Computed values

Compound & Symmetry & Theory & Result \\
\hline
Hf2RhAg3 & P4mm & DFT (r2SCAN) & density of states at the Fermi energy including spin-orbit interaction 0.39 per eV per atom \\
Hf₆NiBi₂ & P6̄2m & DFT (r2SCAN) & density of states at the Fermi energy including spin-orbit interaction 0.57 per eV per atom \\
NbFe₄Pt & F4̄3m & DFT (r2SCAN) & density of states at the Fermi energy including spin-orbit interaction 0.36 per eV per atom; E_coh with spin-orbit coupling 5.17 eV/atom \\
CePuRh₂P₂ & P3̄m1 & DFT (r2SCAN) & density of states at the Fermi energy including spin-orbit interaction 0.30 per eV per atom \\
Sr4Ir2Ga3 & C2/m & DFT (r2SCAN) & density of states at the Fermi energy including spin-orbit interaction 0.51 per eV per atom \\
Ta₃VW₂ & P4/mmm & DFT (r2SCAN) & density of states at the Fermi energy including spin-orbit interaction 0.89 per eV per atom; E_coh with spin-orbit coupling 7.13 eV/atom \\
Mn₃Pt₁₂Ag & P4/mmm & DFT (r2SCAN) & density of states at the Fermi energy including spin-orbit interaction 0.81 per eV per atom \\
CeYTe6 & Amm2 & r2SCAN+rVV10 & density of states at the Fermi energy including spin-orbit interaction 0.33 per eV per atom \\
Sr₂CoPtO₆ & P2₁/c & r2SCAN+U & density of states at the Fermi energy including spin-orbit interaction 0.46 per eV per atom \\
Au₆Zn₁₂Ga & R3̄ & DFT (r2SCAN) & density of states at the Fermi energy including spin-orbit interaction 0.23 per eV per atom \\
MnCoPt₆ & P4/mmm & DFT (r2SCAN) & density of states at the Fermi energy including spin-orbit interaction 0.84 per eV per atom; E_coh with spin-orbit coupling 5.14 eV/atom \\
La₃InSn₆ & Cmmm & DFT (r2SCAN) & density of states at the Fermi energy including spin-orbit interaction 0.48 per eV per atom \\
SrHg2 & P6/mmm & DFT (r2SCAN) & density of states at the Fermi energy including spin-orbit interaction 0.54 per eV per atom \\
CeRh₂Sn₂ & P4/nmm & DFT (r2SCAN) & density of states at the Fermi energy including spin-orbit interaction 0.65 per eV per atom \\
Hf₄Ni₂SbAs & Pm & DFT (r2SCAN) & density of states at the Fermi energy including spin-orbit interaction 0.65 per eV per atom \\
ScFeRhIr & F4̄3m & DFT (r2SCAN) & density of states at the Fermi energy including spin-orbit interaction 0.37 per eV per atom; E_coh with spin-orbit coupling 5.66 eV/atom \\